Simulation summary

crystal & system & theory & remark & stable charge with the Fermi level at the VBM of β-Ga$_{2}$O$_{3}$ [e] & favored defect charge state with the Fermi level at E$_{C}$ of β-Ga$_{2}$O$_{3}$ [e] \\
\hline
interstitial H defect near the a-Al$_{2}$O$_{3}$/β-Ga$_{2}$O$_{3}$ interface with ($\bar{2}$01) orientation & 5.0 Å into the β-Ga2O3 from interface 2, bonded to 1 O at charge +1, bonded to 2 Ga at charge -1 & TASK & one site in one model; shallow levels aren't counted & 1 & -1 \\